pristine Ru(0001), surface Ru atom (bonded to H and 9 Ru, and to Si of the adsorbate; 0.1 Å above the adsorbate-free surface's top heavy atom; one of 3 alike) beside the adsorbed product of the step SiH3* → SiH2* + H* (earlier: SiH4 dissociates at its bond to H), surface coverage 0.99 nm⁻²
functional: PBEsol ΔSCF on r2SCAN+rVV10 geometries
remark: its lab check passed, but had no case like this; the product may have lower forms
binding energy Eb of the ruthenium 3d5/2 level with respect to the Fermi energy after calibration to one experimental line: 279.65 eV
Ru 3d5/2 relative binding energy (substrate line set to zero): -0.35 eV

bare, unpassivated (110) RuAl, surface Ru atom (bonded to H, 6 Al and 4 Ru; level with the adsorbate-free surface's top heavy atom; one of 2 alike) beside intact adsorbed Ti(NMe2)4, surface coverage 1.00 nm⁻²
functional: RPBE ΔSCF on r2SCAN+rVV10 geometries
remark: its lab check passed, but had no case like this; its calibration, in a metal, may not carry over
binding energy Eb of the ruthenium 3d5/2 level with respect to the Fermi energy after calibration to one experimental line: 278.56 eV